Computed values

MoOCl4 + Al → MoOCl3 + AlCl reaction with all species adsorbed on Mo(110) by harmonic transition-state theory on RPBE//rev-vdW-DF2 (remark: the barrier may be too low, as DFT didn't follow the whole path; no saddle was found on the path) → log10 of the forward rate constant in s⁻¹ (200 °C, per site at unit coverages) 11.3, log10 of the forward rate constant in s⁻¹ (300 °C, per site at unit coverages) 11.7, log10 of the forward rate constant in s⁻¹ (400 °C, per site at unit coverages) 12.0, log10 of the backward rate constant in s⁻¹ (300 °C, per site at unit coverages) 2.8
dissociation step *CH3NC(CH3)(O)NCH3 → *CH3NC(CH3)O + *CH3N on the (0001) facet of Ru by harmonic transition-state theory on r2SCAN+rVV10//rev-vdW-DF2 (remark: the same calculation in rev-vdW-DF2 missed its lab check on barriers) → log10 of the forward rate constant in s⁻¹ (200 °C) 10.8, log10 of the forward rate constant in s⁻¹ (300 °C) 11.3, log10 of the forward rate constant in s⁻¹ (400 °C) 11.6, log10 of the backward rate constant in s⁻¹ (300 °C, per site at unit coverages) -5.1
H loss from NH3* to give NH2* and H* on Si-terminated C49-TiSi2(021) (a axis shortest, b axis longest) by harmonic transition-state theory on RPBE//rev-vdW-DF2 → log10 of the forward rate constant in s⁻¹ (200 °C) 6.6, log10 of the forward rate constant in s⁻¹ (300 °C) 7.6, log10 of the forward rate constant in s⁻¹ (400 °C) 8.4, log10 of the backward rate constant in s⁻¹ (300 °C, per site at unit coverages) -0.8, log10 of the reaction probability per collision from the gas (300 °C) -6.7
dissociation step *CHCC(O)CHCCC → *CHCC(O)CHC + *C2 on the (211) facet of Ir by harmonic transition-state theory on rev-vdW-DF2 (remark: this method missed its lab check on barriers) → log10 of the forward rate constant in s⁻¹ (200 °C) 1.7, log10 of the forward rate constant in s⁻¹ (300 °C) 3.8, log10 of the forward rate constant in s⁻¹ (400 °C) 5.2, log10 of the backward rate constant in s⁻¹ (300 °C, per site at unit coverages) -2.6
the reaction Rh(acac)3* → Rh(CH3C(O)CHC(CH2)O)(acac)2* + H* on Rh(111) precovered with 5.7 CO per nm², 1.57 nm² cell, acac: acetylacetonate by harmonic transition-state theory on rev-vdW-DF2 (remark: this method missed its lab check on clean surfaces' barriers; may be too fast, as any rise to the separated fragments isn't counted) → log10 of the forward rate constant in s⁻¹ (200 °C) 9.8, log10 of the forward rate constant in s⁻¹ (300 °C) 10.4, log10 of the forward rate constant in s⁻¹ (400 °C) 10.8
CH2NH* ⟶ CHNH* + H* dissociation on the mixed Ru/Si-terminated (110) facet of RuSi (CsCl type) by harmonic transition-state theory on rev-vdW-DF2 (remark: this method missed its lab check on barriers) → log10 of the forward rate constant in s⁻¹ (200 °C) 7.4, log10 of the forward rate constant in s⁻¹ (300 °C) 8.5, log10 of the forward rate constant in s⁻¹ (400 °C) 9.2, log10 of the backward rate constant in s⁻¹ (300 °C, per site at unit coverages) 7.8, log10 of the reaction probability per collision from the gas (300 °C) -0.1
reaction Ti(N(CH3)2)2(NH2)* + H* → Ti(N(CH3)2)(NH2)* + HN(CH3)2* on N/Ti-terminated TiN(100) by harmonic transition-state theory on rev-vdW-DF2 (remark: this method missed its lab check on barriers; the saddle is only one stage's, and another may be higher; DFT didn't follow the whole path) → log10 of the forward rate constant in s⁻¹ (200 °C, per site at unit coverages) -1.0, log10 of the forward rate constant in s⁻¹ (300 °C, per site at unit coverages) 1.5, log10 of the forward rate constant in s⁻¹ (400 °C, per site at unit coverages) 3.2, log10 of the backward rate constant in s⁻¹ (300 °C, per site at unit coverages) 4.8
reaction Al(N(CH3)2)* → Al* + N(CH3)2* on Al-terminated θ-CuAl2(001) by harmonic transition-state theory on optB88-vdW//rev-vdW-DF2 (remark: the same calculation in rev-vdW-DF2 missed its lab check on barriers) → log10 of the forward rate constant in s⁻¹ (200 °C) 7.7, log10 of the forward rate constant in s⁻¹ (300 °C) 8.7, log10 of the forward rate constant in s⁻¹ (400 °C) 9.4, log10 of the backward rate constant in s⁻¹ (300 °C, per site at unit coverages) 7.8
reaction Ta((CH3)3CNH)(NH3)* → Ta((CH3)3CNH)(NH2)* + H* on N-terminated ε-TaN(10-11) by harmonic transition-state theory on RPBE//rev-vdW-DF2 (remark: the barrier may be too low, as DFT didn't follow the whole path) → log10 of the forward rate constant in s⁻¹ (200 °C) 7.7, log10 of the forward rate constant in s⁻¹ (300 °C) 8.5, log10 of the forward rate constant in s⁻¹ (400 °C) 9.1, log10 of the backward rate constant in s⁻¹ (300 °C, per site at unit coverages) -3.3
reaction Ti(N(CH3)2)2Cl* + Al(CH3)3Cl* → Ti(N(CH3)2)2(CH3)Cl* + Al(CH3)2Cl* on Al-terminated Al3Ti(110) by harmonic transition-state theory on r2SCAN+rVV10//rev-vdW-DF2 (remark: the same calculation in rev-vdW-DF2 missed its lab check on barriers; may include the slab's own magnetism) → log10 of the forward rate constant in s⁻¹ (200 °C, per site at unit coverages) -1.5, log10 of the forward rate constant in s⁻¹ (300 °C, per site at unit coverages) 0.8, log10 of the forward rate constant in s⁻¹ (400 °C, per site at unit coverages) 2.4
reaction Co(EtCp)* → Co(cyclo[C(CHCH3)CHCHCHCH])* + H* on Al/Co-terminated CoAl(110) by harmonic transition-state theory on RPBE//rev-vdW-DF2 (remark: the program warned about an electronic state) → log10 of the forward rate constant in s⁻¹ (200 °C) 5.0, log10 of the forward rate constant in s⁻¹ (300 °C) 6.3, log10 of the forward rate constant in s⁻¹ (400 °C) 7.3, log10 of the backward rate constant in s⁻¹ (300 °C, per site at unit coverages) 8.5
MoSi2(110) surface step SiF3N(CH3)2(a) → SiF2N(CH3)2(a) + F(a) (tetragonal phase, Mo/Si-terminated) by harmonic transition-state theory on rev-vdW-DF2 (remark: this method missed its lab check on barriers; DFT didn't follow the whole path) → log10 of the forward rate constant in s⁻¹ (200 °C) 8.0, log10 of the forward rate constant in s⁻¹ (300 °C) 8.7, log10 of the forward rate constant in s⁻¹ (400 °C) 9.2, log10 of the backward rate constant in s⁻¹ (300 °C, per site at unit coverages) 3.7, log10 of the reaction probability per collision from the gas (300 °C) -3.7